DFT results

| Formula | System | Theory | Remark | Result |
|---|---|---|---|---|
| amorphous SiO2 with 4.1×10¹⁴ OH/cm² | reaction O-H* + Hf(MeCp)2Me2 → O-Hf(MeCp)2Me* + CH4 (Hf(MeCp)2Me2 = dimethylbis(methylcyclopentadienyl)hafnium) at a full inhibitor layer of bis(dimethylamino)dimethylsilane (bound by SiMe2(NMe2)2 + H* → SiC4H12N* + C2H7N; 2.1 per nm²), less one molecule per cell,, 1.45 nm² cell, gas at 10 Pa | transition-state theory on ωB97M-V//r²SCAN+rVV10 | not checked against measurements; one patch of a glass that a learned potential made; the reference layer relaxed to a lower form; the slab has a lower form; with estimated vibrations | Arrhenius activation energy at 250 °C, relative to the adsorbed state 0.89 eV; log k (base 10, k in s⁻¹) for the surface reaction from the adsorbed state at 250 °C 3.3; log10 kr (reverse reaction, kr in s⁻¹) at 250 °C -10.3; log10 γ (γ = reaction probability per collision) at 250 °C -6.1 |
| ligand-exchange equilibrium [Mn(H2O)6]²⁺ + C2H7NO ⇌ [Mn(C2H7NO)(H2O)4]²⁺ + 2 H2O in water | ligand, in any protonation state: ethanolamine | ωB97M-V/SMD//B3LYP-D4 with 12 explicit outer waters | this method missed its lab check; the method's mean absolute error on like measurements is 1.8 log units; a structure keeps a stray imaginary mode | log10 of the complex formation constant at 25 °C 3.0; standard reaction free energy ΔG° at 25 °C -17.2 kJ mol⁻¹ |
| GaF3(01-12) with one added GaF3 unit | reaction Ga(hfac)* + 2 F* → GaF2(hfac)(g) at the added Ga atom (originally bonded to 6 F), 2.01 nm² cell | rev-vdW-DF2//r²SCAN+rVV10 | not checked against measurements | etch product desorption energy 1.95 eV |
| surface step CH2C(C)CH2O* + O* → CH2C(C)CHO* + OH* on the (10-15) face of ruthenium | - | optB88-vdW//rev-vdW-DF2 | the same calculation in rev-vdW-DF2 missed its lab check | activation barrier from reactants adsorbed at infinite separation 1.55 eV |